Simulation summary

crystal & system & theory & remark & solution energy (taking up bixbyite In2O3 and giving off monoclinic HfO2) [eV per In] \\
\hline
freestanding HfO$_2$ membrane with (001) faces and 6 cation layers, derived from the polar oIII polymorph (Pca2_1) & P along [001], 1×2 supercell, 2 each of OH⁻ on the (+) polar surface and H⁺ on the (−) polar surface, Hf-site doping with 2 In plus 1 O vacancy per 52 Å² supercell, In in cation layer 1 counted from the (+) surface & LDA on r2SCAN+rVV10 geometries & not checked against measurements; includes a lasting rearrangement of the host & -0.032 \\